| crystal | symmetry | system | functional | remark | E_surf [J/m^2] | experimental value |
|---|---|---|---|---|---|---|
| MgCd2O3 | P3m1 | (11-20) surface, 8.7 Å film | PET-MAD-S 1.6+D3(BJ) (machine-learned potential) | - | 1.1 | - |
| Ru2TaV(110) surface | #123 | 8.3-Å-thick slab | DFT (PBEsol) | - | 2.9 | - |
| elemental silver(0001) surface | #166 | 7.0-Å-thick slab | SCC-DFTB (tight binding) | - | 1.1 | Ag (Fm-3m): mean surface energy 1.1 J/m² |
| AsGa3Sb2(010) surface | #44 | 19.3-Å-thick slab | DFT-LDA | doubtful: it includes the strain energy of another functional's geometry | 0.6 | - |
| AsGa3PSb(11-20) surface | #156 | 4.1-Å-thick slab | SevenNet-0 (machine-learned potential) | - | 0.4 | - |
| Al3P2As | Imm2 | (010) surface, 11.8 Å film | DFT (r2SCAN) | doubtful: it includes the strain energy of another functional's geometry | 1.0 | - |
| Mo2Ta2W(010) surface | #69 | 6.8-Å-thick slab | DFT (r2SCAN) | doubtful: it includes the strain energy of another functional's geometry | 3.0 | - |
| FeMnSe2(11-20) surface | #164 | 5.7-Å-thick slab | DFT (PBE) | - | 0.6 | - |
| RbNaHI | P4mm | (110) surface, 9.2 Å film | AM05 | - | 0.1 | - |
| clausthalite (lead(II) selenide) | - | (110) facet, 4.3-Å-thick slab | PET-MAD-S 1.6 (machine-learned potential) | - | 0.2 | - |
| CoGeNiSi(010) surface | #31 | 15.8-Å-thick slab | DFT (PBE) | doubtful: it includes the strain energy of another functional's geometry | 2.0 | - |
| Pb2SSe(11-20) surface | #166 | 8.5-Å-thick slab | DFT (PBEsol) | - | 0.4 | - |
| AsIn5PSb3(11-20) surface | #160 | 8.9-Å-thick slab | PBEsol+D3(BJ) | doubtful: it includes the strain energy of another functional's geometry | 0.7 | - |
| Cd3SSeTe(100) surface | #44 | 8.9-Å-thick slab | DFT (PBE) | - | 0.2 | - |
| strontium(001) surface | #229 | 7.0-Å-thick slab | r2SCAN+rVV10 | doubtful: it includes the strain energy of another functional's geometry | 0.4 | - |
| TlYS2 | R-3m | (11-20) surface, 4.0 Å film | DFT (r2SCAN) | - | 0.5 | - |